## Ta<sub>5</sub>NbN<sub>3</sub> [R3, no. 146], neutral Nb vacancy, periodic cell with 36 atoms
HSE06 results
density of states within about 0.4 eV of the Fermi level: 0.328 states/eV per atom

## NbW<sub>4</sub>Mo [C2/m, no. 12], (100) slab, 15.5 Å thick
HSE06 results
calculated band gap: 0.0 eV

## Hf2Ni2Zn3 [C2/m], (100) surface, 8.2 Å film
r²SCAN results
density of states within about 0.2 eV of the Fermi level: 0.698 states/eV per atom

## Sc<sub>2</sub>ZnO<sub>4</sub> [R3m, no. 160], Al on the Sc site (4-fold site), site fraction 1/8
r2SCANh results
calculated widest gap near the Fermi level: 4.686 eV
calculated gap between filled and empty levels: 4.686 eV